Simulation summary

| formula | space group | theory | remark | magnetic moment per atom [μ_B/atom] |
|---|---|---|---|---|
| Hf3SiO8 | C2 | r2SCAN meta-GGA | - | 0.00 |
| Ni2TaAl | Fm-3m | DFT (PBEsol) | - | 0.00 |
| ErNi2P2 | I4/mmm, #139 | r2SCAN meta-GGA | 4f moments left out | 0.00 |
| MgPdF6 | Fm-3m, #225 | r2SCAN meta-GGA | - | 0.00 |
| YbZnIn | P6_3/mmc, #194 | r2SCAN meta-GGA | - | 0.00 |
| SnGeTe2 | Pm | r2SCAN+rVV10 | - | 0.00 |
| SmScSi | I4/mmm, #139 | r2SCAN meta-GGA | 4f moments left out | 0.32 |
| Li2BaGeTe4 | I-42m | HSE06 hybrid DFT | - | 0.00 |
| Ba5Bi2O2 | P4/mmm, #123 | r2SCAN+rVV10 | - | 0.00 |
| Li2Mn3Si2O8 | P1, #1 | r2SCAN+U | - | 0.00 |
| Ni2Ru | Immm | OFR2 | the magnetic order is undecided | 0.31 |
| Lu2MoO6 | C2/c, #15 | r2SCANh | - | 0.00 |